Simulation summary

compound  symmetry  system  functional  result
monoclinic Mn3FeAl2B4  Cm  -  PBEsol  DOS within ~0.4 eV of E_F 0.540 states/eV per atom; spin polarization around the Fermi energy 17.12 %; maximum spin magnetic moment on a single atom 1.169 Bohr magnetons; mixing energy relative to Mn2AlB2 and Fe2AlB2 in the Cmmm structure 3.257 meV atom⁻¹
hexagonal Mg3PdAl3Ge2  P-62m  arsenic on the germanium site, doped with 8.33% arsenic  PBEsol  DOS within ~0.4 eV of E_F 0.225 states/eV per atom
tetragonal LaYPd6  P4/mmm  -  SOGGA  DOS within ~0.4 eV of E_F 0.495 states/eV per atom
BV2  P-3m1  -  LDA  DOS within ~0.4 eV of E_F 0.787 states/eV per atom
monoclinic In5GaN4Sb2  Cm  arsenic on the nitrogen site (site 3 of 4), doped with 8.33% arsenic  HSE06  DOS within ~0.4 eV of E_F 0.082 states/eV per atom
hexagonal Cu3Al  P63/mmc  neutral hydrogen interstitial defect, supercell of 24 atoms  HISS  DOS within ~0.4 eV of E_F 0.212 states/eV per atom
orthorhombic Fe3Co  Cmmm  neutral iron vacancy (site 1 of 3), supercell of 32 atoms  r2SCAN  DOS within ~0.4 eV of E_F 0.481 states/eV per atom; spin polarization around the Fermi energy -46.92 %; M_tot per cell 76.33 Bohr magnetons; maximum spin magnetic moment on a single atom 2.912 Bohr magnetons
W3ReSe4Te4  Imm2  As substituting for Se (next to 3 W), 25% As  r2SCAN+D3(BJ)  DOS within ~0.4 eV of E_F 0.374 states/eV per atom
hexagonal HfCrAlC  P-6m2  neutral hafnium vacancy, supercell of 32 atoms  HISS  DOS within ~0.4 eV of E_F 0.273 states/eV per atom; spin polarization around the Fermi energy -11.06 %; M_tot per cell 19.33 Bohr magnetons; maximum spin magnetic moment on a single atom 2.724 Bohr magnetons
Zr3O  R-3c  -  N12  DOS within ~0.4 eV of E_F 0.649 states/eV per atom
tetragonal La2Pd3RuGe4  P-4m2  -  SOGGA11  DOS within ~0.4 eV of E_F 0.497 states/eV per atom
hexagonal Nb4ZnSnC2  P-6m2  neutral carbon vacancy, supercell of 32 atoms  HSE06  DOS within ~0.4 eV of E_F 0.436 states/eV per atom
orthorhombic Gd3AlO  C222  lead on the aluminum site, site fraction 1/6  r2SCAN  DOS within ~0.4 eV of E_F 0.560 states/eV per atom; M_tot per cell 0.035 Bohr magnetons; maximum spin magnetic moment on a single atom 7.112 Bohr magnetons
LaCu2Zn2  I4/mmm  Mn substituting for Cu, 1 in 10  r2SCAN+rVV10  DOS within ~0.4 eV of E_F 0.651 states/eV per atom; spin polarization around the Fermi energy -6.23 %; M_tot per cell 2.998 Bohr magnetons; maximum spin magnetic moment on a single atom 3.870 Bohr magnetons
Si3C4  Imm2  B substituting for C (site 6 of 8), 6.25% B  vdW-DF2  DOS within ~0.4 eV of E_F 0.020 states/eV per atom
Sn2S3  C2/m  -  rev-vdW-DF2  DOS within ~0.4 eV of E_F 0.374 states/eV per atom